Computed values

| compound | symmetry | functional | result |
|---|---|---|---|
| As1 Li1 Mn1 O5 | P-1 | r²SCAN+U | m* of holes at 4° from the c-axis 1.6 mₑ; hole effective mass at 13° from the normal to the ac plane 18 mₑ; m_h* (10° from a*) 35 mₑ |
| Ca1 F1 Na1 O1 | P4/mmm | r2SCAN meta-GGA | in-plane (ab) hole effective mass 0.90 mₑ |
| Zr3O3N2 | Cmcm | r2SCAN meta-GGA | a-axis hole effective mass 0.47 mₑ; m_h* (∥ c) 2.4 mₑ; m_h* along b 4.3 mₑ |
| In2 O14 P4 Sr1 | C2/c | r2SCAN meta-GGA | m_h* along b 3.1 mₑ; m_h* (∥ c) 9.7 mₑ |